Simulation summary

compound  space group  method  remark  energy of mixing from SnO2 and GeO2 in the P42/mnm structure [meV/atom]
tetragonal ordered Sn0.5Ge0.5O2  No. 109  rSCAN  doubtful: it includes the strain energy of another functional's geometry  46.48